First-principles data

compound & symmetry & system & functional & result \\
\hline
lithium selenide & #71 & +0.5% biaxial strain in the (110) plane & DFT-PBE & a 4.256 angstrom; unit cell dimension b 4.267 angstrom; lattice parameter c 6.035 angstrom \\
zinc silicon nitride & #160 & (11-20)-oriented surface, 6.1-Å-thick slab & DFT-PBE & average distance from each atom to its closest neighbor 1.759 angstrom; film thickness measured between the outermost atomic centers 5.324 angstrom; minimum distance between any two atoms 1.647 angstrom \\
mercuric sulfide & - & film, in (110) orientation,, thickness ≈ 10 Å & GLLB-SC & calculated minimum direct energy gap 1.289 eV \\
hafnium titanate & #4 & (0 0 1)-oriented surface, 10.1-Å-thick slab & DFT-PBEsol & calculated minimum direct energy gap 2.663 eV \\